DFT results

When a Ni atom occupying a Cu lattice site (next to 6 Co and 6 Cu) in Co2Ag3Cu3 (R-3m) (16.7% Ni substitution) is calculated with r²SCAN, the mean density of states in a window of roughly ±0.4 eV centred on EF is 0.550 states/eV per atom, the spin polarization P close to the Fermi level is -51.35 % and the largest atomic spin magnetic moment is 2.052 μ_B. We ran HSE on RbTl4AgO2S (P4/mmm) and found that its mean density of states in a window of roughly ±0.4 eV centred on EF is 0.098 states/eV per atom. We ran LDA on Ga substituting for Si in Pt3Pd3Ge2Si (P-6) (25% Ga) and found that its mean density of states in a window of roughly ±0.4 eV centred on EF is 0.264 states/eV per atom. We ran r2SCAN+SOC on a neutral vacant Te site (site 1 of 2) in Y8SbAs3Te4 (R-3m) (32-atom host supercell) and found that its mean density of states in a window of roughly ±0.4 eV centred on EF is 0.394 states/eV per atom. We ran r2SCAN+SOC on CaRu4Sn6 (I-42m) and found that its mean density of states in a window of roughly ±0.4 eV centred on EF is 0.634 states/eV per atom. When a neutral Rb vacancy in Rb2NaNbOF5 (I4mm) (30-atom cell) is calculated with GGA-PBEsol (remark: doubtful: the average over energy may be far from the value at the Fermi level itself, and can even change the other way), the mean density of states in a window of roughly ±0.4 eV centred on EF is 0.293 states/eV per atom. When IrIn3 (Cmcm) is calculated with HSE, the mean density of states in a window of roughly ±0.4 eV centred on EF is 0.307 states/eV per atom. When a Sb atom occupying a Pd lattice site in high-pressure cubic PdF2 (1 in every 8 substituted) is calculated with rMS-RPBEl, the mean density of states in a window of roughly ±0.4 eV centred on EF is 0.468 states/eV per atom. When PtCuTe4 (P2/m) is calculated with r²SCAN, the mean density of states in a window of roughly ±0.4 eV centred on EF is 0.481 states/eV per atom. We ran LDA on BaPd2Al3 (P6/mmm) and found that its mean density of states in a window of roughly ±0.4 eV centred on EF is 0.624 states/eV per atom. We ran vdW-DF2 on BaCaMgAu2 (I-4m2) and found that its mean density of states in a window of roughly ±0.4 eV centred on EF is 0.616 states/eV per atom. We ran GGA-PBEsol on a neutral Nb interstitial in Sr3Nb2O7 (I4/mmm) (24-atom host supercell) and found that its mean density of states in a window of roughly ±0.4 eV centred on EF is 0.472 states/eV per atom. We ran HSE on neutral antisite Si on the Sn sublattice (site 4 of 5) in Si6GeSn5 (Cm) (36-atom host supercell) and found that its mean density of states in a window of roughly ±0.4 eV centred on EF is 0.053 states/eV per atom. We ran r²SCAN on a Ge atom occupying an Al lattice site (next to 6 Al, 2 Pt and 6 Rh) in Rh5PtAl6 (C2/m) (1 in every 18 substituted) and found that its mean density of states in a window of roughly ±0.4 eV centred on EF is 0.301 states/eV per atom. We ran r2SCAN+SOC on Ti3Ni4 (R-3) and found that its mean density of states in a window of roughly ±0.4 eV centred on EF is 0.780 states/eV per atom. We ran HSE on Sc4Pt2PdCu (R-3m) and found that its mean density of states in a window of roughly ±0.4 eV centred on EF is 0.474 states/eV per atom.